First-principles data

DD-r²SCANH predicts that NaPS2 [Cc] has an excess of the least direct gap over the band gap by DD-r2SCANH of 0.01 eV. PBEsol, with HSE06's band energies gives ordered In0.25Ga0.75N [P6_3mc] a weighted electron mobility, the mobility times the density-of-states mass to the power 3/2 of 130 cm²/(V s) and an electron mobility along c, where the crystal is tetragonal, trigonal or hexagonal of 1700 cm²/(V s).